crystal; symmetry; method; result
LaCeAsO₂; I4mm; r2SCAN; theoretical smallest direct band-gap energy Eg,dir 0.34 eV
CuC₅O₂N₂H₃Br; Pmc2₁; HSE06; theoretical smallest direct band-gap energy Eg,dir 1.60 eV
CsNpBr6; R-3m; r²SCAN+U; "theoretical smallest direct band-gap energy Eg,dir 0.93 eV; theoretical band gap including spin-orbit coupling 0.85 eV"
Gd₂W₂O₉; P1̄; HSE06; "theoretical smallest direct band-gap energy Eg,dir 4.48 eV; theoretical band gap including spin-orbit coupling 4.45 eV"